{"compound": "the aqueous cleavage of the Hf-O bond of Hf(OH)3-OAl(OH)2(H2O) (a cluster model of doped or mixed HfO2) by H3PO4", "system": "3 further explicit waters, etchant at 1 mol/L, a path on which the metal first binds the new group", "method": "LC-ωPBE-D3(BJ)/SMD//B3LYP-D4", "remark": "this method missed its lab check; includes the metal's uptake of water; the metal may hold too few waters; forms with a further bridge, which can be much lower, were left out", "G(reactant complex) − G(separated reactants) at 25 °C [kJ/mol]": -33.5, "Gibbs free energy of the first intermediate (bond intact, new non-water ligand on the metal) relative to the separated reactants at 25 °C [kJ/mol]": -74.5, "free energy of the hydrogen-transfer transition state TS2 with respect to the isolated reactants at 25 °C [kJ/mol]": -53.5, "Gibbs energy of the 2nd intermediate with respect to the infinitely separated reactants at 25 °C (bond retained, new group other than water coordinated to the metal) [kJ/mol]": -123.4, "Gibbs free energy of TS3 (Hf-O bond cleavage) relative to the separated reactants at 25 °C [kJ/mol]": -61.7, "product-complex free energy at 25 °C, referenced to the free reactants [kJ/mol]": -68.3}
{"compound": "NiCl₂(101̄4) surface", "system": "reaction Ni(dmae)2* → Ni vacancy + Ni(dmae)2(g) (dmae = 2-dimethylaminoethoxide) at a top Ni atom (originally bonded to 5 Cl), surface unit cell of 1.44 nm²", "method": "HSE06-D3(BJ)//r2SCAN+rVV10", "remark": "not checked against measurements; another spin state is close in energy", "E_des of the etch product [eV]": 4.10}
{"compound": "ZrO₂ in the tetragonal P42/nmc structure with Al replacing 6.25% of the cations, charge-balanced by vacancies on 1.56% of the O sites", "system": "in-plane lattice fixed to the polar phase's (111) plane at +2% biaxial strain, most stable orientation of this phase, one Zr₃₀Al₂O₆₃ special quasirandom structure", "method": "r2SCAN+rVV10", "remark": "this method missed its lab check; the tetragonal cell is distorted, and is tetragonal only on average", "εr^S (static, mean)": 40.8, "strain-clamped static relative permittivity normal to the film, c axis at about 55° to the normal": 31.1, "smallest principal component of the clamped static dielectric tensor": 19.0, "middle principal static relative permittivity at fixed strain": 39.6, "largest principal static relative permittivity ε^S": 63.7}
{"compound": "Si/Ti-terminated Ti₅Si₃(0001) with adsorbed SiF₃", "method": "r2SCAN+rVV10//rev-vdW-DF2", "remark": "the same calculation in rev-vdW-DF2 missed its lab check; run without spin, with rev-vdW-DF2's change with spin added; the program warned about an electronic state", "formation energy relative to HF(g), SiH₄(g) and H₂(g) [eV]": -5.85}
{"compound": "bare Al(111)", "system": "C atom (bonded to H and 2 C; one of 3 alike) of intact adsorbed pyridine, coverage 0.91 per nm²", "method": "PBEsol ΔSCF on r2SCAN+rVV10 geometries", "remark": "not checked against measurements; a charge-transfer final state, so the main line may lie higher", "core-level C 1s binding-energy shift (relative to C bonded to H and 2 C in gaseous pyridine, 1.39 and 1.39 Å from its heavy neighbours, after adding the adsorbate-free surface's work function) [eV]": -1.63}
{"compound": "reaction CuI* → Cu* + I* on Al-terminated θ-CuAl2(001) precovered with 10.9 Al per nm²", "system": "1.46 nm² surface supercell", "method": "harmonic transition-state theory on rev-vdW-DF2", "remark": "this method missed its lab check on clean surfaces' barriers; an adsorbed state may be short-lived; it may split as it lands; the saddle has no imaginary mode on a rigid slab", "log10 of the rate constant of the forward reaction in s⁻¹ at 200 °C": 10.5, "log10 of the rate constant of the forward reaction in s⁻¹ at 300 °C": 10.8, "log10 of the rate constant of the forward reaction in s⁻¹ at 400 °C": 11.1}
{"compound": "an isolated pair of neutral He and Pt atoms", "system": "lowest electronic state found, spin-unrestricted", "method": "scalar-relativistic ωB97M-V", "remark": "unlike r2SCAN's", "2M_S at R = 1.8 Å": 0.00}
{"compound": "cation-codoped polar orthorhombic ZrO₂ containing Gd (6.25% of cation sites) and Nb (6.25% of cation sites)", "system": "fully relaxed, single Zr₂₈Gd₂Nb₂O₆₄ SQS", "method": "r2SCAN+rVV10", "εr^S (static, mean)": 26.3, "clamped static relative permittivity along a (long axis)": 22.2, "static dielectric constant along b at fixed strain": 28.5, "εcc(0) at fixed strain, c being the polar axis": 28.4}